HISS gives α-Co2Si a density of states within about 0.4 eV of the Fermi level of 0.161 states/eV per atom, a spin polarisation near the Fermi level of 30.58 % and a largest spin moment on one atom of 1.564 μB. DFT-r2SCAN gives B substituting for N (next to 1 Mo and 5 Sc) in Sc3MoN4 (P2/c) (1 in 16) a density of states within about 0.4 eV of the Fermi level of 0.209 states/eV per atom. DFT-PBEsol predicts that a neutral Pt_Cu center in orthorhombic Al6CuPt2 (Immm) (36 atoms/cell) has a density of states within about 0.4 eV of the Fermi level of 0.392 states/eV per atom. DFT (LDA) gives tetragonal PtRhIr2 (P4/mmm) a density of states within about 0.4 eV of the Fermi level of 1.315 states/eV per atom. AM05 gives cubic Cr4MoNb (F-43m) a density of states within about 0.4 eV of the Fermi level of 1.298 states/eV per atom. OFR2 predicts that a neutral Zn-on-Pt antisite in IrPt2Zn (Cmmm) (32-atom cell) has a density of states within about 0.4 eV of the Fermi level of 0.696 states/eV per atom. DFT-PBEsol predicts that a Pb_Ge center (6-fold site) in monoclinic Cu4U3Ge4 (C2/m) (1 out of 12) has a density of states within about 0.4 eV of the Fermi level of 1.617 states/eV per atom, a spin polarisation near the Fermi level of 75.62 %, a net spin moment of the cell of 21.7 μB and a largest spin moment on one atom of 2.038 μB. DFT-HSE06 predicts that tetragonal Ni4LaGe2 (I4/mcm) has a density of states within about 0.4 eV of the Fermi level of 0.448 states/eV per atom. DFT-r2SCAN predicts that a neutral La_i center in tetragonal RhRu3La2Ge4 (P-4m2) (30 atoms/cell) has a density of states within about 0.4 eV of the Fermi level of 0.428 states/eV per atom. DFT-HSE06 predicts that a neutral V_Si center in hexagonal Pd2YSi (P6_3/mmc) (32 atoms/cell) has a density of states within about 0.4 eV of the Fermi level of 0.428 states/eV per atom. DFT-r2SCAN predicts that a Co_Cu center in hexagonal SnCuBa (P-6m2) (1 out of 8) has a density of states within about 0.4 eV of the Fermi level of 0.613 states/eV per atom, a spin polarisation near the Fermi level of 0.31 %, a net spin moment of the cell of 2.266 μB and a largest spin moment on one atom of 1.931 μB. optPBE-vdW predicts that a Sn_Zn center (14-fold site) in tetragonal Zn3Cu2Nb (P4/mmm) (1 out of 12) has a density of states within about 0.4 eV of the Fermi level of 0.344 states/eV per atom.